[DFT (r2SCAN)] tetragonal intermetallic Hf₅Rh₄Pd (space group #123): field gradient Vzz (Pd) = 0.98 ×10²¹ V/m², field gradient's asymmetry (Pd) = 0.00, quadrupole coupling size (Pd) = 15.7 MHz, highest NQR line (Pd) = 4.72 MHz
[hybrid DFT (HSE06)] YMnPaO6 (space group P312): calculated least direct gap = 3.29 eV, calculated band gap with spin-orbit coupling = 3.18 eV
[DFT (r2SCAN)] tetragonal intermetallic CaZrRh₂ (space group #123): permittivity at 633 nm (ε1) = -3.0, permittivity at 633 nm (ε2) = 12
[DFT (r2SCAN)] cubic intermetallic FeRhPdCu (space group #216): states at the Fermi level per eV per atom of its element (Fe 3d) = 0.24, states at the Fermi level per eV per atom of its element (Rh 4d) = 0.37, states at the Fermi level per eV per atom of its element (Pd 4d) = 0.14, states at the Fermi level per eV per atom of its element (Cu 3d) = 0.14
[r2SCAN+rVV10] monoclinic NH₄Sm(C₂O₄)(SO₄)·H₂O (space group #14): formation energy = -1.51 eV per atom
[DFT (r2SCAN)] LaAgGa2Al4 (space group P4/mmm): states at the Fermi level per eV per atom of its element (La 5d) = 0.31, states at the Fermi level per eV per atom of its element (La 4f) = 0.15, states at the Fermi level per eV per atom of its element (Ag 4d) = 0.040, states at the Fermi level per eV per atom of its element (Ga 4s) = 0.030, states at the Fermi level per eV per atom of its element (Ga 4p) = 0.18, states at the Fermi level per eV per atom of its element (Al 3p) = 0.15
[DFT (r2SCAN)] monoclinic intermetallic Ni₈Zn₂Sn (space group #12): states at Fermi level with spin-orbit coupling = 0.74 per eV per atom
[DFT (r2SCAN)] orthorhombic intermetallic VCoNiPt (space group #47): mean spins with what they induce (V) = 1.59 μB, mean spins with what they induce (Co) = 1.49 μB